| compound | space group | theory | result |
|---|---|---|---|
| Nb-Ni compound NbNi2 | #227 | r2SCAN meta-GGA | theoretical energy band gap 0.00 eV |
| YSc2UO6 (yttrium scandium uranium oxide) | #26 | r2SCAN+U | net magnetic moment μ 0.00 μB per atom |
| BaPt2Sb2 (barium platinum antimonide) | #12 | r2SCAN meta-GGA | net magnetic moment μ 0.00 μB per atom |
| NiTcO3 (nickel technetium oxide) | #148 | r2SCAN+U | volume 10.7 Å³/atom |